DFT results

Crystal  Symmetry  Case  observed  Theory  Remark  Mean electron effective mass [electron masses]
ZrSSe  -  2D form, in-plane εxx = εyy = +1.6%  -  WC+SOC  -  0.46
BeCd2HgTe4  #6  (010)-plane biaxial strain: -0.75%  -  AM05  -  0.07
aphthitalite (K1.5Na0.5SO4)  -  (10-10) biaxial strain, ε∥ = +2.4%, ε⊥ = 0  -  PBEsol  -  0.51
cubic SrZrO3  Pm-3m  -  -  PBE  -  0.51
ferruccite (sodium fluoroborate)  -  -  -  PBE  -  0.64
ZrGeSi2O8  #35  -  -  PBEsol  -  0.49
ordered Mg0.4Zn0.6O  #8  (001)-plane biaxial strain: -1.5%  -  r2SCAN  -  0.28
carbon dioxide (CO2)  #70  -  -  PBEsol  -  0.60
Zn4S3O  #8  (010)-plane biaxial strain: +1.2%  -  PBE+D3(BJ)  -  0.16
Zn3SeTe2  #36  -  -  vdW-DF-cx  -  0.08
PbFe2ZrO6  #146  -  -  PBEsol  doubtful  6.12
Mg3ZnO4  Pmmm  +1.12% shear strain between [001] and [100]  -  PBE+D3(BJ)  -  0.29
yttrium scandate (YScO3)  #167  with the lattice vectors of YLuO3  -  PBEsol  -  0.59
YAlN2  P3m1  -  -  PBE  -  0.24
spinel ZnSc2O4  -  -  -  PBEsol  -  0.43
bismuth(III) sulfide (Bi2S3)  -  2D form, in-plane εxx = εyy = -1%  -  WC  -  0.15
cubic perovskite KNiF3  Pm-3m  -1.2% uniaxial strain along [110]  -  PBE  doubtful  2.29
ordered Mg0.5Cd0.5S  #166  (0001)-plane biaxial strain: -0.75%  -  TASK  -  0.35
InGaAl2O6  R3  -  -  PBEsol  -  0.30
indium(III) oxide (In2O3)  #60  (001)-plane biaxial strain: +0.5%  unstrained In2O3 (cubic, Ia-3): electron mass = 0.3 m_e  PBE  -  0.12
Ba3Ti2SnO9  #65  -  -  r2SCAN  doubtful  2.18
potassium hexachlorostannate (K2SnCl6)  #225  -  -  PBE  -  0.39
InAl6Sb5As2  #44  -  -  PBEsol  -  0.10
ordered In0.25Al0.75N  #6  -  -  PBEsol  -  0.25